Relaxed structures from a DFT study of an O vacancy near the interface of SiO2 on Si0.75Ge0.25(110) strained to Si

They can include metastable forms and reference structures, such as a clean host or a free molecule. Learned potentials proposed many of the starting structures, and made any amorphous part.

A periodic cell (Ge48H12O145Si256), relaxed in HSE06:
461
Lattice="10.8886 11.5491 0 -10.8886 11.5491 0 -0.1192 0.8476 31.2664" pbc="T T T"
Si 1.515 4.098 0.528
Si -2.936 6.087 0.641
Si 1.468 7.898 0.646
Si -9.394 11.876 0.637
Si 1.49 11.87 0.641
Si -2.961 13.712 0.64
Si 1.498 15.644 0.561
Si -2.925 17.646 0.635
Si 2.865 6.035 0.689
Si -8.166 9.886 0.726
Si 2.723 9.883 0.72
Si 7.925 13.719 0.659
Si 2.843 17.59 0.692
Si 1.456 19.46 0.665
Si -4.195 8.04 0.849
Si 6.696 8.044 0.836
Si 8.056 9.948 0.8
Si -2.851 9.953 0.793
Si -4.299 11.783 0.805
Si -7.993 13.754 0.766
Si 2.892 13.754 0.793
Si -4.197 15.693 0.836
Si 6.619 11.777 0.872
Si 6.676 15.691 0.854
Si 0.012 4.128 2.438
Si -0.009 0.306 2.509
Si -1.397 2.209 2.469
Si -1.402 6.028 2.465
Si -0.009 11.854 2.515
Si -1.405 13.751 2.466
Si 0.003 15.672 2.462
Si -1.403 17.579 2.471
Ge 0.004 7.959 2.559
Si -1.371 9.933 2.607
Ge 0.006 19.507 2.58
Si -1.361 21.478 2.614
Si 4.026 6.05 2.722
Si -6.906 9.911 2.709
Si 3.98 9.909 2.708
Si 4.017 17.601 2.721
Ge -5.504 7.999 2.806
Ge 5.387 8.002 2.796
Si -5.546 11.8 2.763
Si 5.337 11.801 2.798
Si -6.833 13.739 2.772
Si 4.042 13.734 2.802
Ge -5.477 15.682 2.813
Ge 5.396 15.679 2.827
Si 1.279 4.165 4.476
Si -2.689 6.048 4.497
Si -9.658 11.824 4.539
Si 1.226 11.82 4.547
Si -2.735 13.745 4.469
Si 8.156 13.748 4.472
Si 1.274 15.714 4.491
Si -2.692 17.599 4.498
Si 2.661 6.052 4.606
Si 1.289 7.947 4.606
Ge -8.25 9.907 4.648
Ge -2.708 9.909 4.6
Ge 2.636 9.905 4.647
Ge 8.18 9.91 4.602
Si -4.111 11.842 4.602
Si 6.781 11.844 4.624
Ge -8.279 13.754 4.627
Si 2.659 17.599 4.609
Si 1.294 19.497 4.617
Si -4.066 7.947 4.678
Si 6.82 7.949 4.673
Ge 2.601 13.752 4.653
Si -4.031 15.684 4.667
Si 6.855 15.685 4.67
Si -0.039 0.246 6.509
Ge -1.425 2.171 6.483
Ge -0.019 4.152 6.491
Si 4.075 6.046 6.507
Si -1.392 6.091 6.465
Si -0.029 7.982 6.549
Si -0.042 11.793 6.514
Ge -1.428 13.718 6.481
Ge -0.027 15.702 6.497
Si -1.395 17.643 6.466
Si 4.078 17.594 6.505
Si -5.457 7.973 6.574
Si 5.43 7.974 6.571
Si -6.805 9.901 6.567
Si -1.38 9.89 6.58
Si 4.081 9.902 6.568
Si -5.432 11.809 6.55
Si 5.457 11.81 6.565
Ge -6.817 13.759 6.58
Ge 4.073 13.759 6.594
Si -5.423 15.698 6.556
Si 5.468 15.697 6.561
Si -0.03 19.532 6.554
Si -1.378 21.442 6.579
Ge -2.763 6.064 8.424
Ge -2.769 17.615 8.422
Si 1.334 4.109 8.483
Ge 2.716 6.054 8.48
Si -4.141 8.009 8.526
Si 1.336 8.001 8.475
Si 6.745 8.011 8.524
Si -8.148 9.875 8.503
Si -2.744 9.9 8.496
Si 2.739 9.876 8.504
Si 8.145 9.9 8.496
Ge -9.543 11.818 8.47
Si -4.099 11.817 8.482
Ge 1.345 11.818 8.473
Si 6.792 11.818 8.492
Si -2.767 13.74 8.469
Si 8.126 13.741 8.472
Si -8.186 13.772 8.527
Si 2.701 13.773 8.535
Si -4.118 15.653 8.491
Si 1.333 15.658 8.481
Si 6.775 15.653 8.495
Ge 2.716 17.603 8.474
Si 1.337 19.55 8.476
Si -1.396 2.189 10.395
Si -0.006 4.085 10.419
Ge -1.338 6.064 10.4
Si 4.077 6.088 10.439
Si 0.022 8.024 10.432
Si -1.374 9.902 10.411
Ge -5.482 11.814 10.44
Si -0.035 11.822 10.438
Ge 5.407 11.816 10.447
Si -1.4 13.738 10.391
Si -0.011 15.635 10.409
Ge -1.342 17.614 10.396
Si 4.08 17.638 10.429
Si 0.021 19.574 10.43
Si -1.376 21.451 10.411
Si -0.033 23.369 10.437
Si -5.455 7.987 10.481
Si 5.43 7.988 10.48
Si -6.851 9.861 10.47
Si 4.036 9.862 10.471
Si -6.878 13.751 10.462
Si 4.012 13.753 10.467
Ge -5.472 15.674 10.459
Ge 5.419 15.675 10.461
Si -2.754 13.743 12.319
Si 8.14 13.744 12.323
Si 1.323 15.652 12.349
Si 1.324 4.101 12.367
Ge -2.744 6.054 12.389
Ge 2.681 6.066 12.37
Si -4.137 7.993 12.436
Si 1.314 8.024 12.408
Si 6.744 7.993 12.435
Si -8.174 9.9 12.419
Ge -2.721 9.901 12.387
Si 2.713 9.903 12.419
Ge 8.163 9.9 12.387
Si -9.539 11.803 12.355
Si -4.109 11.837 12.398
Si 1.35 11.806 12.355
Si 6.78 11.839 12.403
Si -8.207 13.735 12.394
Si 2.682 13.738 12.394
Si -4.104 15.645 12.41
Si 6.789 15.644 12.412
Ge -2.75 17.605 12.383
Ge 2.681 17.617 12.351
Si 1.312 19.573 12.404
Ge -1.359 13.765 14.246
Ge -1.356 2.22 14.253
Si 0.025 4.154 14.324
Si -1.344 6.062 14.312
Si -5.462 11.826 14.322
Ge 0.025 11.78 14.346
Si 5.428 11.829 14.324
Si -6.825 13.721 14.298
Si 4.064 13.723 14.299
Si -5.458 15.621 14.327
Si 5.435 15.622 14.329
Si 0.015 15.705 14.293
Si -1.352 17.616 14.305
Ge 4.111 17.617 14.329
Ge 0.022 23.329 14.345
Ge 4.1 6.064 14.361
Si -5.447 8.033 14.397
Si -0.016 7.979 14.358
Si 5.427 8.034 14.394
Si -6.845 9.918 14.388
Si -1.393 9.861 14.375
Si 4.039 9.923 14.388
Si -0.021 19.531 14.35
Si -1.401 21.411 14.375
Si 1.469 15.65 16.145
Si 1.465 4.099 16.2
Ge -2.779 6.051 16.213
Si -4.117 11.823 16.248
Ge -2.806 17.609 16.194
Si 2.737 6.032 16.315
Si -2.796 9.905 16.261
Si 8.077 9.904 16.258
Si 1.365 11.849 16.333
Si 6.771 11.832 16.251
Si -9.518 11.855 16.325
Si -8.095 13.722 16.258
Ge -2.674 13.742 16.268
Si 2.786 13.719 16.253
Ge 8.223 13.75 16.278
Si -4.133 15.636 16.253
Si 6.758 15.641 16.26
Si 2.736 17.587 16.261
Si -4.178 8.014 16.394
Ge 1.313 7.969 16.373
Si 6.684 8.016 16.39
Si -8.171 9.927 16.37
Si 2.717 9.923 16.374
Ge 1.312 19.524 16.359
Si -1.36 17.493 18.048
Si -1.338 5.931 18.082
Si 0.203 15.753 18.063
Si -1.198 2.339 18.197
Si 0.239 4.195 18.16
Si -1.465 9.971 18.174
Si -5.421 11.791 18.203
Si 5.462 11.793 18.201
Si -6.753 13.723 18.201
Si 4.127 13.727 18.198
Si -1.2 13.88 18.174
Si -5.419 15.644 18.221
Si 5.454 15.654 18.22
Si 4.047 17.534 18.196
Si -0.22 19.533 18.246
Si -1.464 21.532 18.154
Si -0.017 23.372 18.245
Si 4.047 5.956 18.265
Si -0.211 7.977 18.268
Si -0.02 11.816 18.259
Si -5.599 7.946 18.361
Si 5.278 7.935 18.375
Si -6.881 9.979 18.372
Si 4.006 9.976 18.376
O -2.284 5.498 19.365
H -7.673 13.717 19.376
H 3.206 13.72 19.372
O -2.22 14.3 19.396
O 8.639 14.299 19.398
O -2.27 17.047 19.352
O -4.443 11.726 19.526
O 6.441 11.728 19.524
O 1.053 15.905 19.483
O 1.081 4.327 19.594
O -2.354 10.104 19.559
O 8.562 10.147 19.551
O -10.02 11.596 19.611
O 0.866 11.602 19.629
O -4.471 15.635 19.574
O 6.393 15.649 19.58
O 3.125 17.522 19.555
O 3.199 5.86 19.672
O -7.749 10.295 19.749
O 3.133 10.296 19.749
O -4.798 7.683 19.796
O 6.125 7.691 19.786
Si -2.923 4.124 19.937
Si -2.9 15.672 19.931
Si 1.922 16.902 20.423
Si 0.32 7.933 20.544
Si -3.456 10.859 20.459
Si 7.449 10.88 20.451
Si 0.298 19.499 20.525
Si 1.963 5.313 20.551
Si -9.101 10.674 20.572
Si 1.787 10.672 20.582
O 1.086 6.582 21.027
O 1.096 9.278 21.003
O 1.037 18.125 20.99
O 1.096 20.829 20.992
H -0.996 7.945 21.21
H -1.018 19.529 21.188
Si -4.783 8.197 21.322
Si 6.141 8.207 21.311
O -4.238 9.718 21.297
O 6.7 9.721 21.29
O -2.634 4.132 21.5
O -2.79 11.887 21.509
O 8.085 11.922 21.507
O -2.609 15.686 21.492
O 2.499 16.087 21.678
O 2.475 4.569 21.894
O -8.915 11.508 21.934
O -6.261 8.224 21.996
O 4.656 8.274 21.966
O 1.981 11.484 21.954
O -3.907 7.221 22.292
O -3.896 18.771 22.293
O 3.098 13.678 22.575
O -5.914 15.525 22.575
O 4.949 15.553 22.583
O -7.832 13.691 22.697
Si 3.355 15.262 22.74
Si -7.5 15.265 22.928
Si -2.15 16.156 22.943
Si -2.176 4.597 22.953
O -1.722 6.156 23.034
Si -3.162 12.382 23
Si 7.674 12.388 22.998
O -4.246 13.567 22.997
O 6.58 13.564 22.997
O -1.697 17.718 23.007
Si -8.833 12.527 23.182
Si 2.099 12.553 23.157
O -0.907 15.275 23.446
O -0.934 3.71 23.452
Si -2.809 7.272 23.496
Si -2.779 18.83 23.483
Si -6.446 8.343 23.601
Si 4.452 8.381 23.566
O 0.723 13.253 23.639
Si -4.777 14.96 23.599
Si 6.072 14.964 23.603
O -2.466 20.424 23.645
O 0.667 1.665 23.657
O -2.478 8.859 23.674
O 6.984 11.155 23.745
O -3.526 4.363 23.833
O -3.848 11.17 23.783
O -1.828 12.823 23.766
O 8.989 12.827 23.799
O -3.498 15.927 23.828
O 3.242 9.356 23.942
O -7.694 9.275 23.968
O 4.034 6.914 24.126
Si -0.713 2.283 24.189
O -5.076 8.942 24.233
Si -0.664 13.85 24.175
O 4.12 18.424 24.22
O 5.832 8.902 24.251
O 2.933 15.616 24.272
Si -3.664 9.717 24.412
Si 7.231 9.718 24.39
O -8.25 11.747 24.474
O 2.711 11.824 24.473
H 0.438 9.236 24.755
O 0.833 10.102 24.847
O 0.774 21.564 24.846
H 0.363 20.701 24.866
O -3.113 6.844 25.049
Si -8.521 10.233 24.974
Si 2.43 10.307 24.968
O -5.537 14.808 25.034
O 5.33 14.812 25.042
O -3.036 18.413 25.047
Si -7.087 15.299 25.28
Si 3.493 6.704 25.639
Si 3.892 15.354 25.559
O -0.792 2.551 25.79
O 1.902 7.025 25.752
O -0.763 14.102 25.78
Si 3.625 18.253 25.755
O 7.623 9.964 25.935
O 2.024 18.516 25.879
O -3.316 9.928 25.972
O 3.779 5.181 26.06
O -0.668 7.189 26.121
O -0.577 18.711 26.132
O -1.849 4.896 26.34
Si -2.131 6.486 26.289
O -7.793 14.23 26.279
O -1.807 16.45 26.342
O 4.019 16.787 26.307
Si -2.061 18.043 26.288
O -8.017 9.996 26.499
O 2.94 10.031 26.485
H 6.516 12.213 26.467
H -4.232 12.265 26.483
O 3.251 14.249 26.526
O -6.492 7.843 26.587
O 4.288 7.754 26.559
Si 0.753 7.085 26.888
Si -1.439 3.46 26.961
Si -4.127 10.901 26.997
Si 6.761 10.866 26.984
Si -1.412 15.006 26.953
Si 0.82 18.599 26.95
O 5.386 10.095 27.233
O -5.585 10.282 27.214
Si 4.079 9.193 27.273
Si -6.81 9.266 27.288
O -2.799 7.045 27.642
O -2.738 14.369 27.639
O -2.738 18.617 27.635
O 8.133 14.362 27.654
O 0.865 5.814 27.848
O 0.99 8.351 27.847
O -9.49 12.869 27.783
O 1.386 12.87 27.818
Si -8.233 13.878 27.791
O 0.893 17.335 27.923
O 1.005 19.876 27.903
Si 2.657 13.848 27.958
O -0.4 3.627 28.19
O -0.389 15.155 28.2
O -3.396 10.899 28.436
O 7.517 10.95 28.404
O 2.206 3.687 28.556
O -1.01 12.04 28.569
O 9.902 12.069 28.573
O -1.201 9.444 28.732
O -7.065 13.155 28.656
O 2.186 15.196 28.724
O -1.193 21.024 28.724
Si 0.828 4.5 28.76
O 3.833 8.813 28.831
O -7.04 8.873 28.845
O 3.757 13.061 28.846
Si 0.805 16.025 28.835
O -3.5 4.96 28.955
Si -3.481 6.556 29.014
Si 0.549 12.134 28.982
Si -10.31 12.15 28.966
Si -3.392 14.937 29.009
Si 7.461 14.914 29.02
O -3.416 16.534 28.952
Si -3.434 18.129 29.002
O -4.99 7.131 29.11
Si 0.365 9.199 29.054
O 1.122 10.628 29.14
Si -1.952 10.829 29.1
Si 8.949 10.863 29.091
O 5.939 14.408 29.11
O -4.926 14.484 29.106
O -4.958 18.676 29.085
Si 0.366 20.764 29.07
O 1.136 22.187 29.135
Si 4.768 7.962 29.849
Si -6.097 13.675 29.843
Si -6.143 7.983 29.862
Si 4.801 13.633 29.936
O 0.63 4.871 30.321
O -2.588 6.998 30.304
O -2.553 14.472 30.326
O 8.312 14.475 30.338
O -2.565 18.586 30.302
O -10.178 12.901 30.394
O 0.669 12.881 30.413
O 0.555 16.409 30.385
O 0.513 8.509 30.503
O 0.482 20.096 30.533
O 3.802 6.962 30.679
O -2.049 10.916 30.703
O 8.829 10.945 30.694
O -5.405 12.508 30.73
O 3.757 18.533 30.666
O 5.509 8.993 30.846
O 5.508 12.473 30.808
O -6.966 14.602 30.841
O -5.398 8.994 30.875
H -7.333 10.759 30.86
H 3.558 10.756 30.855
O 3.984 14.609 30.931
H -5.303 16.569 30.997
H 5.577 16.576 31.008
